r2SCAN predicts that LuCuZrS4 (space group Imma) has an energy of formation of -1.7 eV per atom. r²SCAN+rVV10 gives Y8GaTe4S3 (space group R-3m) an energy of formation of -1.8 eV per atom. r2SCAN predicts that Th2Cd3Pb3 (space group Pmmm) has an energy of formation of -0.3 eV per atom. r²SCAN+U predicts that Rb2NaUF8 (space group I-4m2) has an energy of formation of -3.4 eV per atom. r²SCAN+rVV10 gives HoUSe4 (space group C2/m) an energy of formation of -1.6 eV per atom. r²SCAN+U gives BaNi3(P2O7)2 (space group P21/c) an energy of formation of -2.4 eV per atom. r2SCAN gives La4InSi3 (space group Pmm2) an energy of formation of -0.7 eV per atom. r2SCAN predicts that Na2SnS2F2 (space group C2/m) has an energy of formation of -1.9 eV per atom.